Calculations on LiYTi₂O₆ in R3 with SevenNet-l3i5 (machine-learned potential) yield a mean atomic volume of 11.3 A^3/atom.